Computed values

Calculations on monoclinic HfZr2S4Se2 [Cm] with rVV10 yield a heat of formation of -1.6 eV per atom.

With r2SCAN+rVV10, we obtain for orthorhombic Pd3HgO6 [Cmmm] a heat of formation of -0.6 eV per atom.

Calculations on monoclinic MgZnHgO3 [P2/m] with HSE06 hybrid DFT yield a heat of formation of -1.5 eV per atom.

With DFT-LDA, we obtain for monoclinic Ba3SiSe2S2O [Cm] a heat of formation of -2.1 eV per atom.

Calculations on SrTiSb [I4/mmm] with DFT-LDA (remark: doubtful: it includes the strain energy of another functional's geometry) yield a heat of formation of -0.6 eV per atom.

With DFT-LDA, we obtain for cubic RhCu2Al [F-43m] (remark: doubtful: it includes the strain energy of another functional's geometry) a heat of formation of -0.4 eV per atom.

Experimentally, InSe (phase not stated) has a formation enthalpy of -118 kJ/mol (powder, 298.15 K, uncertainty 13 kJ/mol, auxiliary data not documented, oxygen combustion calorimetry). Calculations on monoclinic indium(II) selenide [C2/m] with PET-OMat-S+D3(BJ) (machine-learned potential) yield a heat of formation of -0.5 eV per atom.

With DFT-LDA, we obtain for orthorhombic hafnium germanate [Cmmm] (remark: doubtful: it includes the strain energy of another functional's geometry) a heat of formation of -2.9 eV per atom.

Calculations on rhombohedral Nb2CuC [R-3m] with SevenNet-0 (machine-learned potential) yield a heat of formation of -0.3 eV per atom.

With DFT-LDA, we obtain for hexagonal Zr3PdAl3Si2 [P-62m] a heat of formation of -0.8 eV per atom.

With SOGGA, we obtain for rhombohedral RbMg4P2Bi [R-3m] a heat of formation of -0.4 eV per atom.

Calculations on BaMn2BiAs [I4mm] with DFT (PBEsol) (remark: not the ground state) yield a heat of formation of -0.3 eV per atom.

With PET-OMat-S (machine-learned potential), we obtain for La2TaNb3Rh4 [C222] a heat of formation of -0.4 eV per atom.

With DFT-LDA, we obtain for hexagonal Ti3GaN2 [P6_3/mmc] (remark: doubtful: it includes the strain energy of another functional's geometry) a heat of formation of -1.8 eV per atom.

With HSE06 hybrid DFT, we obtain for trigonal TiZr3Mo2C3 [P3m1] (remark: doubtful: it includes the strain energy of another functional's geometry) a heat of formation of -0.5 eV per atom.

Calculations on NaLuRuH6 [F-43m] with DFT (PBEsol) yield a heat of formation of -0.5 eV per atom.

With r2SCAN+SOC, we obtain for orthorhombic Ta2NbTiN4 [Pmm2] a heat of formation of -1.4 eV per atom.

With HSE06 hybrid DFT, we obtain for tetragonal LaScRu [P4/nmm] a heat of formation of -0.4 eV per atom.

Calculations on ZnPb2HgS4 [P-42m] with HSE06 hybrid DFT yield a heat of formation of -0.4 eV per atom.

Calculations on tetragonal SrAgLaIn [P4mm] with DFT (PBEsol) yield a heat of formation of -0.4 eV per atom.

With DFT (PBEsol), we obtain for rhombohedral barium hexafluorostannate [R-3] a heat of formation of -3.1 eV per atom.

With HSE06 hybrid DFT, we obtain for Heusler ScPd2In [Fm-3m] a heat of formation of -1.0 eV per atom.

With rMS-RPBEl, we obtain for orthorhombic ordered BaS0.25Se0.75 [Pmmm] a heat of formation of -2.1 eV per atom.

Calculations on monoclinic Sr3Ag2PdZn3Ga3 [Cm] with DFT (PBEsol) (remark: doubtful: it relaxed to a cell whose proportions differ from the given one's by over 8%) yield a heat of formation of -0.3 eV per atom.

With BLYP, we obtain for hexagonal Zr2GaN [P6_3/mmc] (remark: doubtful: it includes the strain energy of another functional's geometry) a heat of formation of -1.2 eV per atom.

With r2SCAN meta-GGA, we obtain for Ba2ZrSnO6 [P4/mmm] a heat of formation of -3.1 eV per atom.

With r2SCAN+rVV10, we obtain for trigonal ZrSnTe4 [P3m1] (remark: doubtful: it includes the strain energy of another functional's geometry) a heat of formation of -0.6 eV per atom.

Calculations on orthorhombic BaTeBr [Immm] with r2SCAN meta-GGA yield a heat of formation of -2.0 eV per atom.

With DFT (PBEsol), we obtain for monoclinic CaLaN4 [C2] a heat of formation of -0.8 eV per atom.

With r2SCAN meta-GGA, we obtain for In2Ga2AsSb3 [P-4m2] a heat of formation of -0.3 eV per atom.

With r2SCAN+D3(BJ), we obtain for rhombohedral Sr2IrNi [R3m] a heat of formation of -0.2 eV per atom.

Calculations on rhombohedral Mg2CdZnSe4 [R3m] with HSE06 hybrid DFT yield a heat of formation of -1.1 eV per atom.